crystal  symmetry  theory  Sn3PtS8–Sn3PtSe8 mixing energy (R-3m endmembers as reference) [meV/atom]
Sn3PtSe7S  No. 8  DFT-PBEsol  2.990